Calculations on K4LiSn2N3 (space group I4/mmm, #139) with r²SCAN yield a cell volume per atom of 27.4 Å³ per atom.
With r2SCAN+rVV10, we obtain for Pd2HgPb (space group Fm-3m, #225) a cell volume per atom of 18.4 Å³ per atom.
Calculations on CsAgMoS4 (space group P2, #3) with r2SCAN+rVV10 yield a cell volume per atom of 31.0 Å³ per atom.
Calculations on YBiS3 (space group C2, #5) (no spin) with r2SCAN+rVV10 yield a cell volume per atom of 23.4 Å³ per atom.
With r²SCAN, we obtain for RuO(OH) (space group Pmn21) a cell volume per atom of 8.4 Å³ per atom.
Calculations on V3Mn2Fe (space group Pm, #6) with r²SCAN yield a cell volume per atom of 12.7 Å³ per atom.
Calculations on ZrBeB (space group P6_3/mmc, #194) with r²SCAN yield a cell volume per atom of 11.7 Å³ per atom.
With r²SCAN, we obtain for Y5C (space group I4/m, #87) a cell volume per atom of 29.0 Å³ per atom.
Calculations on NiHf2O6 (space group P2_1/c, #14) with r2SCAN+U yield a cell volume per atom of 10.5 Å³ per atom.
Calculations on NiAl6 (space group I4/mmm, #139) (no spin) with r²SCAN yield a cell volume per atom of 15.5 Å³ per atom.
With r²SCAN, we obtain for V2CuSn (space group Imm2, #44) a cell volume per atom of 15.5 Å³ per atom.
Calculations on GdBeC2 (space group P4_2/mbc, #135) with r²SCAN yield a cell volume per atom of 11.1 Å³ per atom.